Simulation summary

hexagonal niobium diboride [P6/mmm], added Na atom, in a B site, the original B pushed off it / DFT-r2SCAN / magnetic moment on the Na atom 0 μ_B / Ω_rel 22.5 Å³ / minimum Na-B distance 2.08 Å / minimum Na-Nb distance 2.59 Å